formula  system  theory  remark  result
a-InGaZnO (In:Ga:Zn = 1:4:1)  O atom (bonded to 3 Ga; 2.78 Å from the defect) at an O vacancy (charge +2; the missing O was bonded to 2 Ga and 1 Zn; nearest metals Ga at 2.2 Å, Zn at 2.5 Å, Ga at 2.9 Å, Ga at 3.0 Å and Ga at 3.2 Å)  LAK on r²SCAN geometries  such values missed their lab check; a learned potential made the glass; includes a lasting rearrangement of the glass  C_Q(¹⁷O) 6.30 MHz
indium zinc oxide (amorphous, 1 In per 5 Zn)  O atom (bonded to 1 In and 3 Zn; 3.01 Å from the defect) at interstitial H (charge -1; as a hydroxyl; nearest metals Zn at 2.4 Å, Zn at 2.4 Å, Zn at 2.5 Å, Zn at 2.6 Å and Zn at 2.6 Å)  DFT (r2SCAN)  such values missed their lab check; a learned potential made the glass; it may ionize in a larger cell; metals trap two of the electrons, and in HSE06 such forms are almost never as stable as charge +1; includes a lasting rearrangement of the glass  C_Q(¹⁷O) -2.36 MHz; asymmetry parameter of the nuclear quadrupole interaction 0.66
Ga2O3 (amorphous)  O atom (bonded to 3 Ga; 2.81 Å from the defect) at an O vacancy holding one H (charge +1; as H on metal; the missing O was bonded to 3 Ga; nearest metals Ga at 1.9 Å, Ga at 1.9 Å, Ga at 2.2 Å, Ga at 3.2 Å and Ga at 3.4 Å)  HSE06 on r²SCAN geometries  such values missed their lab check; a learned potential made the glass  C_Q(¹⁷O) 5.32 MHz
amorphous In-Zn oxide (In:Zn = 1:2)  O atom (bonded to 1 In and 3 Zn; 3.93 Å from the defect) at interstitial H (charge -1; as a hydroxyl; nearest metals Zn at 2.3 Å, In at 2.4 Å, Zn at 2.5 Å, Zn at 2.6 Å and In at 3.1 Å)  DFT (r2SCAN)  such values missed their lab check; a learned potential made the glass; it may ionize in a larger cell; metals trap two of the electrons, and in HSE06 such forms are almost never as stable as charge +1; includes a lasting rearrangement of the glass  C_Q(¹⁷O) -2.79 MHz; asymmetry parameter of the nuclear quadrupole interaction 0.73
a-InGaZnO (In:Ga:Zn = 2:1:3)  O atom (bonded to 1 In and 2 Ga; 2.64 Å from the defect) at interstitial H (charge +1; as a hydroxyl; nearest metals Zn at 2.3 Å, Ga at 2.5 Å, Ga at 2.6 Å, In at 2.6 Å and In at 2.9 Å)  DFT (r2SCAN)  such values missed their lab check; a learned potential made the glass  C_Q(¹⁷O) 4.28 MHz; asymmetry parameter of the nuclear quadrupole interaction 0.24
a-InGaZnO (In:Ga:Zn = 1:2:1)  O atom (bonded to 2 In, 1 Ga and 1 Zn; 2.50 Å from the defect) at interstitial H (charge +1; as a hydroxyl; nearest metals Ga at 2.4 Å, Ga at 2.8 Å, Ga at 2.8 Å, Zn at 2.8 Å and Ga at 2.9 Å)  DFT (r2SCAN)  such values missed their lab check; a learned potential made the glass; includes a lasting rearrangement of the glass  C_Q(¹⁷O) 3.86 MHz; asymmetry parameter of the nuclear quadrupole interaction 0.15
amorphous In-Zn oxide (In:Zn = 1:1)  O atom (bonded to 2 In and 1 Zn; 3.46 Å from the defect) at an O vacancy (charge +2; the missing O was bonded to 1 In and 3 Zn; nearest metals In at 1.9 Å, Zn at 2.2 Å, Zn at 2.6 Å, Zn at 3.0 Å and Zn at 3.3 Å)  LAK on r²SCAN geometries  such values missed their lab check; a learned potential made the glass; includes a lasting rearrangement of the glass  C_Q(¹⁷O) 4.51 MHz
a-InGaZnO (In:Ga:Zn = 3:1:1)  O atom (bonded to 2 In and 1 Zn; 2.84 Å from the defect) at interstitial H (charge -1; as a hydroxyl; nearest metals Zn at 2.5 Å, Ga at 2.7 Å, In at 2.7 Å, Zn at 2.7 Å and In at 2.9 Å)  LAK on r²SCAN geometries  such values missed their lab check; a learned potential made the glass; it may ionize in a larger cell; metals trap two of the electrons, and in HSE06 such forms are almost never as stable as charge +1  C_Q(¹⁷O) 4.15 MHz
a-InGaZnO (In:Ga:Zn = 1:3:6)  O atom (bonded to 1 In, 1 Ga and 2 Zn at 1.92 to 2.23 Å), pristine structure from quench run 5  HSE06 on r²SCAN geometries  such values missed their lab check; a learned potential made the glass  C_Q(¹⁷O) 3.22 MHz
indium gallium oxide (amorphous, 1 In per 5 Ga)  O atom (bonded to 3 Ga; 3.23 Å from the defect) at an O vacancy holding one H (charge -1; as H on metal; the missing O was bonded to 3 Ga; nearest metals Ga at 1.4 Å, Ga at 1.9 Å, Ga at 2.0 Å, Ga at 3.2 Å and Ga at 3.5 Å)  DFT (r2SCAN)  such values missed their lab check; a learned potential made the glass; metals trap two of the electrons, and in HSE06 such forms are almost never as stable as charge +1  C_Q(¹⁷O) 4.61 MHz; asymmetry parameter of the nuclear quadrupole interaction 0.69
indium gallium oxide (amorphous, 1 In per 1 Ga)  O atom (bonded to 4 In; to 2 In and 1 Ga without the defect; 2.53 Å from the defect) at interstitial H (charge -1; as H on metal; nearest metals Ga at 1.8 Å, In at 1.9 Å, In at 3.0 Å, In at 3.6 Å and In at 3.7 Å)  HSE06 on r²SCAN geometries  such values missed their lab check; a learned potential made the glass; usually not the lowest form at this charge; includes a lasting rearrangement of the glass; the sign means little, as η is near 1  C_Q(¹⁷O) -1.27 MHz
gallium zinc oxide (amorphous, 1 Ga per 1 Zn)  O atom (bonded to 2 Ga and 1 Zn at 1.83 to 1.97 Å), pristine structure from quench run 4  HSE06 on r²SCAN geometries  such values missed their lab check; a learned potential made the glass  C_Q(¹⁷O) 4.90 MHz
indium zinc oxide (amorphous, 5 In per 1 Zn)  O atom (bonded to 4 In and 1 Zn at 2.05 to 2.37 Å), pristine structure from quench run 4  HSE06 on r²SCAN geometries  such values missed their lab check; a learned potential made the glass; the sign means little, as η is near 1  C_Q(¹⁷O) -1.81 MHz
gallium zinc oxide (amorphous, 2 Ga per 1 Zn)  O atom (bonded to 3 Ga; 3.75 Å from the defect) at interstitial H (charge +1; as a hydroxyl; nearest metals Zn at 2.3 Å, Ga at 2.4 Å, Zn at 2.8 Å, Ga at 3.0 Å and Ga at 3.1 Å)  LAK on r²SCAN geometries  such values missed their lab check; a learned potential made the glass  C_Q(¹⁷O) 5.22 MHz
a-InGaZnO (In:Ga:Zn = 3:2:1)  O atom (bonded to 3 In and 1 Zn; 3.35 Å from the defect) at an O vacancy (charge +2; the missing O was bonded to 1 Ga and 3 Zn; nearest metals Zn at 2.4 Å, Zn at 2.5 Å, Zn at 2.6 Å, Ga at 2.7 Å and In at 3.1 Å)  LAK on r²SCAN geometries  such values missed their lab check; a learned potential made the glass  C_Q(¹⁷O) 2.04 MHz
amorphous Ga-Zn oxide (Ga:Zn = 5:1)  O atom (bonded to 3 Ga; 3.89 Å from the defect) at interstitial H (charge -1; as a hydroxyl; nearest metals Ga at 2.4 Å, Ga at 2.6 Å, Ga at 2.7 Å, Zn at 3.0 Å and Ga at 3.2 Å)  DFT (r2SCAN)  such values missed their lab check; a learned potential made the glass; metals trap two of the electrons  C_Q(¹⁷O) 4.85 MHz; asymmetry parameter of the nuclear quadrupole interaction 0.28